We ran PBE on rhombohedral Rb3AuO2 (R-3c) and found that its lattice parameter a is 8.344 angstrom and its cell length c is 15.71 angstrom.

We ran rVV10 on As_Se in trigonal HfSnS3Se (P3m1) (1-in-4 replacement) and found that its lattice parameter a is 3.714 angstrom, its cell length c is 12.05 angstrom, its avg. dopant–NN distance (3 neighbors) is 2.766 angstrom and its lattice volume change on a per-atom basis is -0.530 %.

When hexagonal NbWS2Se2 (P-6m2) is calculated with rev-vdW-DF2, the lattice parameter a is 3.297 angstrom and the cell length c is 12.66 angstrom.

When Zn_Al in orthorhombic GaAlPAs (Pmm2) (Zn doping level: 25%) is calculated with r2SCAN, the lattice parameter a is 3.918 angstrom, the cell length b is 3.931 angstrom, the cell length c is 5.570 angstrom, the avg. dopant–NN distance (4 neighbors) is 2.392 angstrom and the lattice volume change on a per-atom basis is -0.491 %.

When N_O in orthorhombic MgZn3O4 (I222) (doped at 1 in 16, biaxially strained by -1.5% in the (100) plane) is calculated with PBE, the lattice parameter a is 4.545 angstrom, the cell length b is 4.718 angstrom, the cell length c is 9.087 angstrom, the avg. dopant–NN distance (4 neighbors) is 1.980 angstrom and the lattice volume change on a per-atom basis is 0.120 %.

We ran rVV10 on monoclinic Sn4Ge4Se7Te (Pm) and found that its lattice parameter a is 9.027 angstrom, its cell length b is 4.151 angstrom and its cell length c is 11.83 angstrom.

We ran r2SCAN on C_N (next to 1 Nb and 4 Ta) in hexagonal Ta5NbN6 (P-62m) (C doping level: 5.56%) and found that its lattice parameter a is 5.216 angstrom, its cell length c is 5.824 angstrom, its avg. dopant–NN distance (5 neighbors) is 2.138 angstrom and its lattice volume change on a per-atom basis is 0.291 %.

We ran PBE+D3(BJ) on N substituting for C (next to 3 Si) in GeSiC2 (P3m1) (1 in 18) and found that its lattice parameter a is 3.170 angstrom and its avg. dopant–NN distance (3 neighbors) is 1.825 angstrom.